Computed values

| Crystal | Case | Functional | Remark | Result |
|---|---|---|---|---|
| gas-phase reaction Ru(MeCp)(dmpd) → Ru(dmpd) + MeCp | dmpd: 2,4-dimethylpentadienyl | PBE0-D3(BJ) | not checked against measurements | bond dissociation enthalpy at 298 K 509.0 kJ/mol; reaction entropy at 298 K and 1 bar 230 J/(mol K) |
| gas-phase reaction LaHCl2 → LaCl2 + H | - | ωB97M(2)//PBE0-D3(BJ) | not checked against measurements | bond dissociation enthalpy at 298 K 284.6 kJ/mol |
| gas-phase reaction ZrCp2I2 → ZrCp2I + I | - | ωB97M-V//PBE0-D3(BJ) | not checked against measurements | bond dissociation enthalpy at 298 K 269.8 kJ/mol; Gibbs energy of reaction at 298 K and 1 bar 228 kJ/mol; Gibbs energy of reaction at 500 K and 1 bar 198 kJ/mol; Gibbs energy of reaction at 700 K and 1 bar 170 kJ/mol |
| the gas-phase reaction YBr2 → YBr + Br | - | PBE0-D3(BJ) | not checked against measurements | bond dissociation enthalpy at 298 K 431.7 kJ/mol; reaction entropy at 298 K and 1 bar 100 J/(mol K) |
| gas-phase reaction GeMe3(iPr-amd) → GeMe3 + iPr-amd | iPr-amd: N,N'-diisopropylacetamidinato | CCSD(T)//PBE0-D3(BJ) | not checked against measurements | bond dissociation enthalpy at 298 K 326.1 kJ/mol |
| gas-phase reaction SiMe3(GeH3) → SiMe3 + GeH3 | - | r2SCAN-D4//PBE0-D3(BJ) | - | bond dissociation enthalpy at 298 K 295.9 kJ/mol |
| the gas-phase reaction Ba(acac)2 → Ba(acac) + acac | acac: acetylacetonato | ωB97M-V//PBE0-D3(BJ) | not checked against measurements | bond dissociation enthalpy at 298 K 480.7 kJ/mol; Gibbs energy of reaction at 298 K and 1 bar 424 kJ/mol; Gibbs energy of reaction at 500 K and 1 bar 382 kJ/mol; Gibbs energy of reaction at 700 K and 1 bar 340 kJ/mol |
| the gas-phase reaction Si(SiH3)(OMe)3 → Si(SiH3)(OMe)2 + OMe | - | CCSD(T)//PBE0-D3(BJ) | not checked against measurements | bond dissociation enthalpy at 298 K 498.8 kJ/mol |
| gas-phase reaction ReBr → Re + Br | - | PBE0-D3(BJ) | a ground state's spin is unsure | bond dissociation enthalpy at 298 K 255.1 kJ/mol; reaction entropy at 298 K and 1 bar 89 J/(mol K) |
| gas-phase reaction AuCl(CO) → AuCl + CO | - | PBE0-D3(BJ) | this method missed its lab check | bond dissociation enthalpy at 298 K 231.6 kJ/mol; reaction entropy at 298 K and 1 bar 152 J/(mol K) |
| gas-phase reaction HfCl3(OiPr) → HfCl3 + OiPr | - | PBE0-D3(BJ) | not checked against measurements | bond dissociation enthalpy at 298 K 504.0 kJ/mol; reaction entropy at 298 K and 1 bar 163 J/(mol K) |
| gas-phase reaction YCp3(NMe3) → YCp3 + NMe3 | - | ωB97M-V//PBE0-D3(BJ) | not checked against measurements | bond dissociation enthalpy at 298 K 64.2 kJ/mol; Gibbs energy of reaction at 298 K and 1 bar 12 kJ/mol; Gibbs energy of reaction at 500 K and 1 bar -23 kJ/mol; Gibbs energy of reaction at 700 K and 1 bar -56 kJ/mol |
| gas-phase reaction AlH2Cl → AlH2 + Cl | - | ωB97M(2)//PBE0-D3(BJ) | not checked against measurements | bond dissociation enthalpy at 298 K 502.4 kJ/mol |
| the gas-phase reaction Pt(dmap)2 → Pt(dmap) + dmap | dmap: 1-dimethylamino-2-propoxo | ωB97M-V//PBE0-D3(BJ) | not checked against measurements; unsure, as CCSD(T) disagrees | bond dissociation enthalpy at 298 K 516.4 kJ/mol; Gibbs energy of reaction at 298 K and 1 bar 440 kJ/mol; Gibbs energy of reaction at 500 K and 1 bar 387 kJ/mol; Gibbs energy of reaction at 700 K and 1 bar 334 kJ/mol |
| gas-phase reaction NbOCl3 → NbOCl2 + Cl | - | CCSD(T)//PBE0-D3(BJ) | not checked against measurements | bond dissociation enthalpy at 298 K 428.3 kJ/mol |
| gas-phase reaction TaFCl4 → TaFCl3 + Cl | - | ωB97M-V//PBE0-D3(BJ) | - | bond dissociation enthalpy at 298 K 363.3 kJ/mol; Gibbs energy of reaction at 298 K and 1 bar 317 kJ/mol; Gibbs energy of reaction at 500 K and 1 bar 286 kJ/mol; Gibbs energy of reaction at 700 K and 1 bar 255 kJ/mol |
| gas-phase reaction Cd(OH) → Cd + OH | - | CCSD(T)//PBE0-D3(BJ) | not checked against measurements | bond dissociation enthalpy at 298 K 127.0 kJ/mol |
| gas-phase reaction TaCl4(dmae) → TaCl4 + dmae | dmae: 2-dimethylaminoethoxo | CCSD(T)//PBE0-D3(BJ) | not checked against measurements | bond dissociation enthalpy at 298 K 496.5 kJ/mol |
| gas-phase reaction Sn(CF3)Cl3 → Sn(CF3)Cl2 + Cl | - | PBE0-D3(BJ) | - | bond dissociation enthalpy at 298 K 348.2 kJ/mol; reaction entropy at 298 K and 1 bar 148 J/(mol K) |
| gas-phase reaction Co(hfac)2 → Co(hfac) + hfac | hfac: hexafluoroacetylacetonato | ωB97M(2)//PBE0-D3(BJ) | not checked against measurements | bond dissociation enthalpy at 298 K 433.7 kJ/mol |
| gas-phase reaction SiF2Cl2 → SiFCl2 + F | - | r2SCAN-D4//PBE0-D3(BJ) | - | bond dissociation enthalpy at 298 K 639.2 kJ/mol |
| the gas-phase reaction SnBr4 → SnBr3 + Br | - | ωB97M(2)//PBE0-D3(BJ) | - | bond dissociation enthalpy at 298 K 294.0 kJ/mol |
| the gas-phase reaction Ge(NMe2)3(OiPr) → Ge(NMe2)3 + OiPr | - | CCSD(T)//PBE0-D3(BJ) | not checked against measurements | bond dissociation enthalpy at 298 K 397.6 kJ/mol |
| gas-phase reaction Ti(NMe2)4(AsH3) → Ti(NMe2)4 + AsH3 | - | CCSD(T)//PBE0-D3(BJ) | not checked against measurements; a ligand is only loosely held | bond dissociation enthalpy at 298 K 13.8 kJ/mol |